compound; space group; case; theory; result
Ag2Zn(CO3)2; R-3; In on C's site; the study of a defect (r²SCAN, against HSE06's band edges, with one trapped carrier's self-interaction removed); mid-gap defect formation energy in the most favourable chemical-potential limit 3.02 eV
NiAs-type BaO; P63/mmc; interstitial Li; the study of a defect (r²SCAN, against HSE06's band edges); "mid-gap defect formation energy in the most favourable chemical-potential limit 0.50 eV; interstitial E_f at E_F = E_g/2 (elemental chemical potential) 0.23 eV"
m-HfO2; -; Al_i center; the study of a defect (r²SCAN, against HSE06's band edges); "mid-gap defect formation energy in the most favourable chemical-potential limit 0.09 eV; interstitial E_f at E_F = E_g/2 (elemental chemical potential) -0.26 eV"
trigonal AlCNSi; P3m1; P_i center; the study of a defect (r²SCAN, against HSE06's band edges); "mid-gap defect formation energy in the most favourable chemical-potential limit 7.96 eV; interstitial E_f at E_F = E_g/2 (elemental chemical potential) 7.94 eV"
tetragonal As2Mg; I4122; Sn_As center; the study of a defect (r²SCAN, against HSE06's band edges); mid-gap defect formation energy in the most favourable chemical-potential limit 1.65 eV
cubic Al3GaP4; P-43m; Cu_Ga center; the study of a defect (r²SCAN, against HSE06's band edges); mid-gap defect formation energy in the most favourable chemical-potential limit 1.52 eV
Ba2ErBiO6; C2/m; Ca on Er's site; the study of a defect (r²SCAN, against HSE06's band edges); mid-gap defect formation energy in the most favourable chemical-potential limit -0.03 eV
orthorhombic BaS3Te; Pnma; Zn_Te center; the study of a defect (r²SCAN+rVV10, against HSE06's band edges); "mid-gap defect formation energy in the most favourable chemical-potential limit 1.62 eV; formation energy of the defect on its preferred site (Fermi level at midgap, most favourable chemical potentials) 1.62 eV"